Computed values

crystal & case & theory & remark & result \\
\hline
Ge vacancy with added H near the interface of pseudomorphic Si0.5Ge0.5 on Si(001) & 3.5 Å into the Si0.5Ge0.5 from interface 1 & HSE06 & one site in one model; a nearby site is lower; a lower state of another sort isn't counted; not checked against measurements & binding energy of H relative to a free H atom (positive if bound), charge state 0 before and after binding 2.81 eV; binding energy with respect to free atomic hydrogen (positive if favorable) for a Fermi level at the Si₀.₅Ge₀.₅ valence band edge 2.81 eV \\
oxygen vacancy with incorporated hydrogen near the interface between amorphous Al₂O₃ and the amorphous InGaZn₄O₇ beneath it & 0.4 Å into the amorphous Al2O3 from interface 2 & HISS & one site in one model; the defect moves or rebonds away from this site; the passivant doesn't stay bonded at the defect; includes a wider rearrangement of the stack; not checked against measurements & binding energy of H relative to a free H atom (positive if bound), charge state +1 before and after binding 2.86 eV \\
an O vacancy with added H near the interface of HfO2 on Si(001) & 2.7 Å into the amorphous HfO2 from interface 1, the upper (001) face of Si against HfO2 & HSE06 & one site in one model; a nearby site is lower; a lower state of another sort isn't counted; a lower structure may be missing; not checked against measurements & energy gained on binding a free hydrogen atom when the Fermi level lies at silicon mid-gap 2.53 eV; binding energy Eb with respect to a free H atom (EF at the Si CBM, Eb > 0 if bound) 3.10 eV \\
V_N–H complex near the Si(001)/Si₂N₂O interface & 0.2 Å into the Si from interface 1 & r²SCAN & one site in one model; the defect moves or rebonds away from this site; not checked against measurements & binding energy of H relative to a free H atom (positive if bound), charge state +1 before and after binding 2.07 eV \\
P on Si's site with added H near the interface of HfO2/SiO2 on Si(001) & 7.2 Å into the Si from interface 1, the upper (001) face of Si against SiO2 & r²SCAN & one site in one model; the passivant doesn't stay bonded at the defect; not checked against measurements & dissociation energy to release a free H atom with the Fermi level at the VBM of Si (positive if bound) 1.01 eV; energy gained on binding a free hydrogen atom when the Fermi level lies at silicon mid-gap 1.18 eV; binding energy Eb with respect to a free H atom (EF at the Si CBM, Eb > 0 if bound) 1.56 eV \\
an N dangling bond (backed by three Ga) with added H near the interface of Si3N4 on the polar faces of GaN & 1.0 Å into the GaN from interface 2, the N face, (000-1), of GaN against Si3N4 & HISS & one site in one model; the defect moves or rebonds away from this site; its rebonding leaves an atom further out short of a bond; a lower structure may be missing; a form with H as a separate proton is probably lower; not checked against measurements & binding energy with respect to free atomic hydrogen (positive if favorable) for a Fermi level at the GaN valence band edge 2.31 eV \\
N on O's site with added H near the interface of amorphous HfO2 on amorphous In2O3 & 0.6 Å into the amorphous In2O3 from interface 1 & r²SCAN & one site in one model; not checked against measurements & binding energy of H relative to a free H atom (positive if bound), charge state 0 before and after binding 4.53 eV \\
an O vacancy with added H near the interface of amorphous HfO2 on amorphous InGaZnO4 & 6.3 Å into the amorphous InGaZnO4 from interface 1 & r²SCAN & one site in one model; a nearby site is lower; a lower state of another sort isn't counted; a lower structure may be missing; the passivant doesn't stay bonded at the defect; includes a wider rearrangement of the stack; its depth differs with its charge; not checked against measurements & H binding energy with EF at the valence band edge of a-InGaZnO₄ (free-atom reference, positive = bound) 4.56 eV; Eb(H) at EF = midgap of a-InGaZnO₄ (vs. free H atom, Eb > 0 means bound) 3.81 eV; H binding energy with EF at the conduction band edge of a-InGaZnO₄ (free-atom reference, positive = bound) 3.05 eV \\
an O vacancy with added H near the interface of amorphous SiO2 on amorphous InGaZnO4 & 5.6 Å into the amorphous SiO2 from interface 2 & HSE06 & one site in one model; the passivant doesn't stay bonded at the defect; not checked against measurements & H binding energy with EF at the valence band edge of a-InGaZnO₄ (free-atom reference, positive = bound) 3.78 eV; Eb(H) at EF = midgap of a-InGaZnO₄ (vs. free H atom, Eb > 0 means bound) 2.47 eV \\
H-decorated V_O near the interface between SiO₂ and the polar GaN surfaces & 1.2 Å into the amorphous SiO2 from interface 1, the Ga face, (0001), of GaN against SiO2 & HISS & one site in one model; not checked against measurements & binding energy of H relative to a free H atom (positive if bound), charge state 0 before and after binding 2.53 eV \\
C dangling bond (backed by three Si, a C adatom over a second-layer C) with added H near the interface of nitrided SiO2 on the polar faces of 4H-SiC & 0.4 Å into the amorphous SiO2 from interface 1, the Si face, (0001), of 4H-SiC against nitrided SiO2 & HISS & one site in one model; a lower structure may be missing; the same calculation in HSE06 missed its lab check & binding energy of H relative to a free H atom (positive if bound), charge state 0 before and after binding 4.66 eV; energy cost of removing the bound H as a free atom with EF at mid-gap of 4H-SiC 3.61 eV; binding energy relative to an isolated H atom with the Fermi level at the conduction band minimum of 4H-SiC (positive = bound) 4.66 eV \\
N vacancy with added H near the interface of h-BN on monolayer WSe₂ & 1.9 Å into the h-BN from interface 1 & HISS & one site in one model; includes a wider rearrangement of the stack; its depth differs with its charge; not checked against measurements & binding energy of H relative to a free H atom (positive if bound), charge state +1 before and after binding 1.67 eV; binding energy of H relative to a free H atom (positive if bound), charge state 0 before and after binding 4.07 eV; energy to remove the bound H as a free atom, with EF at the VBM of monolayer WSe₂ 2.16 eV; Eb (>0 bound, free H atom reference) at midgap EF in ML WSe₂ 3.06 eV; energy to remove the bound H as a free atom, with EF at the CBM of monolayer WSe₂ 3.97 eV \\
N on Si's site with added H near the interface of nitrided SiO2 on Si(001) & 2.6 Å into the Si from interface 1 & r²SCAN & one site in one model; includes a wider rearrangement of the stack; the passivant doesn't stay bonded at the defect; not checked against measurements & binding energy of H relative to a free H atom (positive if bound), charge state 0 before and after binding 3.70 eV; dissociation energy to release a free H atom with the Fermi level at the VBM of Si (positive if bound) 3.92 eV; energy gained on binding a free hydrogen atom when the Fermi level lies at silicon mid-gap 3.59 eV \\
O vacancy with added H near the interface of monoclinic HfO₂(001) on amorphous SiO₂ & 1.5 Å into the monoclinic HfO2 from interface 1 & HSE06 & one site in one model; the defect moves or rebonds away from this site; includes a wider rearrangement of the stack; not checked against measurements & binding energy of H relative to a free H atom (positive if bound), charge state -1 before and after binding 3.19 eV; binding energy (positive if bound) relative to a free H atom (Fermi level at the CBM of monoclinic HfO2) 2.72 eV \\
S on Si's site with added H near the interface of SiO2 on Si0.75Ge0.25(001) strained to Si & 3.9 Å into the Si0.75Ge0.25 from interface 1 & HISS & one site in one model; not checked against measurements & binding energy of H relative to a free H atom (positive if bound), charge state +1 before and after binding 2.92 eV; binding energy of H relative to a free H atom (positive if bound), charge state 0 before and after binding 2.72 eV; binding energy with respect to free atomic hydrogen (positive if favorable) for a Fermi level at the Si₀.₇₅Ge₀.₂₅ valence band edge 2.85 eV; binding energy relative to an isolated H atom with the Fermi level at midgap of Si₀.₇₅Ge₀.₂₅ (positive = bound) 2.92 eV; binding energy with respect to free atomic hydrogen for a Fermi level at the Si₀.₇₅Ge₀.₂₅ conduction-band edge (positive means favourable) 2.72 eV \\
N replacing O, plus added H, near the interface of an amorphous Al₂O₃ layer on amorphous InGaZnO₄ & 0.6 Å into the amorphous InGaZnO4 from interface 2 & HISS & one site in one model; the passivant doesn't stay bonded at the defect; not checked against measurements & binding energy of H relative to a free H atom (positive if bound), charge state +1 before and after binding 3.42 eV \\
Si on Ga's site with added H near the interface of amorphous Al2O3 on β-Ga2O3(-201) & 2.3 Å into the β-Ga2O3 from interface 1 & HSE06 & one site in one model; its depth differs with its charge; not checked against measurements & binding energy (positive if bound) relative to a free H atom (Fermi level at the VBM of β-Ga2O3) 5.35 eV; binding energy (positive if bound) relative to a free H atom (Fermi level at mid-gap of β-Ga2O3) 3.25 eV; binding energy (positive if bound) relative to a free H atom (Fermi level at the CBM of β-Ga2O3) 1.16 eV \\
C on O's site with added H near the interface of amorphous Al2O3 on amorphous In3GaZn2O8 & 5.3 Å into the amorphous In3GaZn2O8 from interface 1 & r²SCAN & one site in one model; includes a wider rearrangement of the stack; the passivant doesn't stay bonded at the defect; an unsure charge correction; its depth differs with its charge; not checked against measurements & binding energy of H relative to a free H atom (positive if bound), charge state +5 before and after binding 5.63 eV \\
S on Si's site with added H near the interface of Si3N4 on Si(001) & 3.3 Å into the Si from interface 1 & HSE06 & one site in one model; not checked against measurements & binding energy of H relative to a free H atom (positive if bound), charge state +2 before and after binding 1.05 eV; binding energy of H relative to a free H atom (positive if bound), charge state +1 before and after binding 2.73 eV; dissociation energy to release a free H atom with the Fermi level at the VBM of Si (positive if bound) 1.79 eV; energy gained on binding a free hydrogen atom when the Fermi level lies at silicon mid-gap 2.35 eV \\